| Formula | Space group | Case | Functional | Remark | Result |
|---|---|---|---|---|---|
| ZrCo2Ga | Fm-3m | at the lattice parameters of ZrPd2Ga | DFT-PBEsol | - | density of states within about 0.2 eV of the Fermi level 0.536 states/eV per atom; mean Fermi velocity 3.100 10⁵ m/s; spin polarisation near the Fermi level 54.37 %; largest spin moment on one atom 0.722 μB |
| Pd3Cu2In2 | R-3m | - | HSEsol | - | density of states within about 0.2 eV of the Fermi level 0.278 states/eV per atom |
| Ge3SiC2 | Imm2 | at 5 GPa | GFN1-xTB (tight binding) | - | density of states within about 0.2 eV of the Fermi level 0.320 states/eV per atom |
| La4Ge2SSe | Cmmm | at 0.5 GPa | DFT-r2SCAN | - | density of states within about 0.2 eV of the Fermi level 0.242 states/eV per atom |
| Co4Ni3 | I4/mmm | - | DFT-PBEsol | - | density of states within about 0.2 eV of the Fermi level 1.113 states/eV per atom; spin polarisation near the Fermi level -72.12 %; shear modulus (Hill average) 113.9 GPa; Young's modulus (Hill average) 294.8 GPa; elastic constant C11 433.2 GPa; elastic constant C12 85.26 GPa |
| LaP2 (lanthanum diphosphide) | Fm-3m | - | DFT-PBEsol | - | density of states within about 0.2 eV of the Fermi level 0.990 states/eV per atom; mean Fermi velocity 5.525 10⁵ m/s |
| MoCr3Al2C2 | P3m1 | ε_biax = +1% in the (10-10) plane | BLYP | - | density of states within about 0.2 eV of the Fermi level 0.798 states/eV per atom |
| TiIrGa | P6_3/mmc | - | MS-B86bl | - | density of states within about 0.2 eV of the Fermi level 0.599 states/eV per atom |
| CN | P-6m2 | - | DFT (LDA) | - | density of states within about 0.2 eV of the Fermi level 0.166 states/eV per atom; mean Fermi velocity 12.37 10⁵ m/s |
| TaMnGa | I4mm | - | DFT-PBEsol | - | density of states within about 0.2 eV of the Fermi level 0.921 states/eV per atom; mean Fermi velocity 2.027 10⁵ m/s; spin polarisation near the Fermi level 9.59 %; shear modulus (Hill average) 48.39 GPa; Young's modulus (Hill average) 132.5 GPa; elastic constant C11 231.0 GPa |
| RbKNaAuF6 | F-43m | - | DFT-r2SCAN | - | density of states within about 0.2 eV of the Fermi level 0.921 states/eV per atom |
| Ti3MoGa2 | Cmmm | - | WC | - | density of states within about 0.2 eV of the Fermi level 0.429 states/eV per atom |
| Pu4BiPb3 | Pm-3m | - | DFT-HSE06 | not the ground state | density of states within about 0.2 eV of the Fermi level 0.838 states/eV per atom; spin polarisation near the Fermi level 3.12 %; largest spin moment on one atom 5.478 μB |
| AuGeSb | F-43m | +2% strain applied along the [110] axis | HSE12s | - | density of states within about 0.2 eV of the Fermi level 0.200 states/eV per atom; mean Fermi velocity 8.594 10⁵ m/s |
| HfZrInAl | P4mm | - | DFT-r2SCAN | - | density of states within about 0.2 eV of the Fermi level 0.665 states/eV per atom; mean Fermi velocity 4.222 10⁵ m/s |
| CaPdAuGa2 | I-4m2 | at 2.5 GPa | HSE03 | - | density of states within about 0.2 eV of the Fermi level 0.382 states/eV per atom |
| NiPd2Sn4 | Cm | ε_biax = -1.5% in the (010) plane | DFT-HSE06 | - | density of states within about 0.2 eV of the Fermi level 0.304 states/eV per atom |
| TiAl2 | Pmmn | ε_biax = +1.5% in the (001) plane | DFT-PBEsol | - | density of states within about 0.2 eV of the Fermi level 0.704 states/eV per atom; energy relative to the unstrained cell 3.914 meV/atom; mean in-plane stress, positive in tension 2.755 GPa |
| Ta3Zr2CN4 | P3m1 | - | r2SCAN+SOC | - | density of states within about 0.2 eV of the Fermi level 0.507 states/eV per atom |
| PbSn2ZnTe4 | P4mm | - | DFT-HSE06 | - | density of states within about 0.2 eV of the Fermi level 0.097 states/eV per atom |
| PtTa2Te5Se | Cm | - | DFT-HSE06 | - | density of states within about 0.2 eV of the Fermi level 0.178 states/eV per atom |
| SbGaSe2Te | R3m | at 2 GPa | DFT-r2SCAN | doubtful: the average over energy may be far from the value at the Fermi level itself, and can even change the other way | density of states within about 0.2 eV of the Fermi level 0.242 states/eV per atom |
| TiCo2As2 | P-3m1 | +1.5% strain applied along the [1-100] axis | DFT-PBEsol | - | density of states within about 0.2 eV of the Fermi level 0.810 states/eV per atom; energy relative to the unstrained cell 1.329 meV/atom; uniaxial stress, positive in tension 2.094 GPa |
| TiWCN | R3m | - | DFT-r2SCAN | - | density of states within about 0.2 eV of the Fermi level 0.315 states/eV per atom; mean Fermi velocity 6.533 10⁵ m/s |
| Sr3Ga2As4 | C2/m | +1% [010] uniaxial strain, lateral dimensions fixed | AM05 | - | density of states within about 0.2 eV of the Fermi level 0.082 states/eV per atom |
| Hf3Pb | Pm-3n | - | DFT-HSE06 | - | density of states within about 0.2 eV of the Fermi level 0.878 states/eV per atom |
| Sr3Zn4Si2 | C2/m | at 6 GPa | PBEsol+D3(BJ) | - | density of states within about 0.2 eV of the Fermi level 0.413 states/eV per atom |
| Ti2PtSe6 | C2/m | at 6 GPa | DFT-r2SCAN | - | density of states within about 0.2 eV of the Fermi level 0.135 states/eV per atom |
| NbPtSTe3 | P3m1 | - | optB88-vdW | - | density of states within about 0.2 eV of the Fermi level 0.755 states/eV per atom |
| Zr4O2SbS | P-6m2 | sheared by +2.25% between the [0001] and [1-100] axes | DFT (LDA) | - | density of states within about 0.2 eV of the Fermi level 0.508 states/eV per atom |
| AgRu7 | Fm-3m | at the lattice parameters of AgAl7 | DFT-r2SCAN | - | density of states within about 0.2 eV of the Fermi level 1.583 states/eV per atom |
| Ba2YZrO6 | C2/m | ε_biax = +1.5% in the (010) plane | OFR2 | - | density of states within about 0.2 eV of the Fermi level 1.004 states/eV per atom |